Calculated properties

PBEsol ΔSCF on r2SCAN+rVV10 geometries run on clean Ta(110), surface Ta atom (bonded to 10 Ta, and to Cl of the adsorbate; level with the adsorbate-free surface's top heavy atom; one of 3 alike) beside reacted SiMe3Cl (split into C3H9Si (on Ta) and Cl (on Ta)), θ = 0.81 nm⁻² (remark: its lab check passed, but had no case like this; other products may be lower) finished: Ta 4f7/2 binding energy (referenced to the Fermi level, calibrated to one measured line) = 22.02 eV, ΔBE(Ta 4f7/2) vs. the substrate peak = 0.46 eV
PBEsol ΔSCF on r2SCAN+rVV10 geometries run on uncovered, distorted (100) face of TaN in its cubic phase, surface Ta atom (bonded to 5 N, and to I of the adsorbate; 0.6 Å below the adsorbate-free surface's top heavy atom; one of 4 alike) beside reacted SiI4 (split into I2Si (on Ta) and 2 × I (on Ta)), θ = 0.65 nm⁻² (remark: its lab check passed, but had no case like this; the thin slab distorts; the surface is metastable, as it has a lower form; the slab is probably too thin, so it may be 0.4 eV off; its calibration, in a metal, may not carry over; other products may be lower) finished: Ta 4f7/2 binding energy (referenced to the Fermi level, calibrated to one measured line) = 23.78 eV